DFT results

* tetragonal FeIr7 (I4/mmm, No. 139), Pt at the Fe position, on 1 of 4 sublattice sites: DFT-HSE06 (remark: doubtful) total spin magnetic moment of the cell 5.183 Bohr magnetons
* cubic perovskite strontium metasilicate, Ir at the Si position, on 1 of 8 sublattice sites: vdW-DF-C09 total spin magnetic moment of the cell 1 Bohr magnetons
* triclinic BaSr2CrF8 (P-1, No. 2), neutral Ba antisite on the Sr site, cell size N_atoms = 36: LDA+U total spin magnetic moment of the cell 12 Bohr magnetons, maximum site-projected spin moment 3.779 Bohr magnetons
* BaCu2O2 (I41/amd), Rh substituting for Cu, 1 in 12: r2SCAN+D3(BJ) total spin magnetic moment of the cell 2 Bohr magnetons, maximum site-projected spin moment 1.100 Bohr magnetons
* Cs4Fe2O5 (C2/c), Zn substituting for Fe, 1 in 8: r2SCAN+rVV10 (remark: not the ground state) total spin magnetic moment of the cell 34 Bohr magnetons, maximum site-projected spin moment 3.729 Bohr magnetons
* orthorhombic Ga2MnWO8 (Cmmm, No. 65), Hg at the Ga position, on 1 of 8 sublattice sites: DFT-PBEsol (remark: doubtful) total spin magnetic moment of the cell 11 Bohr magnetons
* chalcopyrite silver aluminum diselenide (I-42d, No. 122), Ge at the Al position, on 1 of 10 sublattice sites: optB86b-vdW total spin magnetic moment of the cell 0.925 Bohr magnetons, maximum site-projected spin moment 0.131 Bohr magnetons
* zircon (ZrSiO4), C at the O position, on 1 of 24 sublattice sites: WC total spin magnetic moment of the cell 2 Bohr magnetons, maximum site-projected spin moment 1.160 Bohr magnetons
* tetragonal CrBO4 (I-4, No. 82), neutral interstitial B, cell size N_atoms = 30: vdW-DF-cx total spin magnetic moment of the cell 8 Bohr magnetons, maximum site-projected spin moment 2.871 Bohr magnetons
* hexagonal Al3NP2 (P63mc, No. 186), neutral Al vacancy (next to 4 P), cell size N_atoms = 48: DFT (LDA) (remark: doubtful) total spin magnetic moment of the cell 0.186 Bohr magnetons, maximum site-projected spin moment 0.023 Bohr magnetons
* monoclinic barium divanadate (C2/m, No. 12), Y at the Ba position, 25% Y substitution: DFT-PBEsol total spin magnetic moment of the cell 1 Bohr magnetons, maximum site-projected spin moment 0.185 Bohr magnetons
* orthorhombic ordered CdSe0.75Te0.25 (Amm2, No. 38), neutral Cd vacancy (next to 4 Se), cell size N_atoms = 32: r2SCAN+D4 (remark: doubtful: the moment doesn't fit the electron count, so bands are partly filled on this k-mesh) total spin magnetic moment of the cell 0.515 Bohr magnetons, maximum site-projected spin moment 0.087 Bohr magnetons
* tetragonal ThP2S6 (P42/m, No. 84), neutral P vacancy, cell size N_atoms = 36: DFT-r2SCAN total spin magnetic moment of the cell 1 Bohr magnetons, maximum site-projected spin moment 0.245 Bohr magnetons
* orthorhombic Mg2LaNbN4 (Pmn21, No. 31), Ce at the La position, on 1 of 4 sublattice sites: DFT-PBEsol total spin magnetic moment of the cell 1 Bohr magnetons, maximum site-projected spin moment 0.696 Bohr magnetons
* La2HfO5 (C2/c), neutral Hf interstitial, 48-atom cell: vdW-DF-cx total spin magnetic moment of the cell 2 Bohr magnetons
* La3NiInS7 (P63), Cl substituting for S (site 1 of 3), 1 in 14: DFT (LDA) (remark: not the ground state) total spin magnetic moment of the cell 3 Bohr magnetons, maximum site-projected spin moment 1.006 Bohr magnetons
* rhombohedral Cd6HgS4Se3 (R3m, No. 160), neutral Hg antisite on the S site (site 1 of 4), cell size N_atoms = 42: DFT-r2SCAN (remark: doubtful) total spin magnetic moment of the cell 0.222 Bohr magnetons, maximum site-projected spin moment 0.027 Bohr magnetons
* orthorhombic SrH4N2 (Fddd, No. 70), Rb at the Sr position, on 1 of 4 sublattice sites: DFT-PBEsol (remark: doubtful: it relaxed to a cell whose proportions differ from the given one's by over 8%) total spin magnetic moment of the cell 1 Bohr magnetons, maximum site-projected spin moment 0.056 Bohr magnetons
* cubic Cs2PoBr6 (Fm-3m, No. 225), neutral Po vacancy, cell size N_atoms = 36: r2SCAN+rVV10 total spin magnetic moment of the cell 4 Bohr magnetons, maximum site-projected spin moment 0.595 Bohr magnetons
* triclinic bismuth trisulfide (P-1, No. 2), neutral Bi vacancy (site 3 of 3), cell size N_atoms = 30: DD-r2SCANH (remark: doubtful) total spin magnetic moment of the cell 0.000 Bohr magnetons, maximum site-projected spin moment 0.000 Bohr magnetons
* tetragonal CsLiMgS2 (I-4m2, No. 119), neutral Cs vacancy, cell size N_atoms = 25: DFT-r2SCAN total spin magnetic moment of the cell 1 Bohr magnetons, maximum site-projected spin moment 0.117 Bohr magnetons
* cubic CsRbTe (F-43m, No. 216), neutral Cs vacancy, cell size N_atoms = 24: optB88-vdW total spin magnetic moment of the cell 0.912 Bohr magnetons, maximum site-projected spin moment 0.125 Bohr magnetons
* trigonal Ba5Ta4O15 (P-3m1, No. 164), Ir at the Ta position (3-fold site), on 1 of 4 sublattice sites: PBEsol+SOC (remark: doubtful: the moment doesn't fit the electron count, so bands are partly filled on this k-mesh) total spin magnetic moment of the cell 1.056 Bohr magnetons, maximum site-projected spin moment 0.499 Bohr magnetons, maximum magnitude of the site-projected orbital moment 0.057 Bohr magnetons
* orthorhombic K2NaFeO3 (Cmme, No. 67), S at the O position (next to 1 Fe), on 1 of 12 sublattice sites: rMS-RPBEl total spin magnetic moment of the cell 0.001 Bohr magnetons, maximum site-projected spin moment 3.777 Bohr magnetons